Q: What does r²SCAN give for a Si vacancy with added 2 H near the interface of amorphous SiO2 on amorphous InGaZnO4 (1.8 Å into the amorphous SiO2 from interface 1) (remark: one site in one model; includes a wider rearrangement of the stack; the same calculation in HSE06 missed its lab check)?
A: The +2/0 CTL referenced to the VBM of amorphous InGaZnO₄ is 0.53 eV.

Q: What does r²SCAN give for substitutional C on an O site with added F near the amorphous Al₂O₃/amorphous InGaZnO₄ interface (1.2 Å into the a-InGaZnO₄ from interface 1) (remark: one site in one model; one charge is only metastable; includes a wider rearrangement of the stack; an unsure charge correction; its depth differs with its charge; the same calculation in HSE06 missed its lab check)?
A: The +5/+4 CTL referenced to the VBM of amorphous InGaZnO₄ is 4.03 eV.